## monoclinic HfO2 in P21/c, S on O's site next to Sn on Hf's site, charge +1, spin 1/2, on the O site with 3 Hf at a mean 2.08 Å, about C1 symmetry, nucleus: Hf with 7 O at 2.05 to 2.31 Å and 1 S at 2.88 Å, 2.88 Å from the atom with the most spin
r2SCAN on HSE06 geometries results
remark: this charge is never the stable one
local spin population from Voronoi analysis: -0.007 electrons